1. Mg3Pt4Si2 [C2/m]: DFT-r2SCAN elastic constant (C11) 146 GPa, elastic constant (C12) 130 GPa, elastic constant (C13) 91.7 GPa, elastic constant (C22) 242 GPa, elastic constant (C23) 97.8 GPa, elastic constant (C33) 146 GPa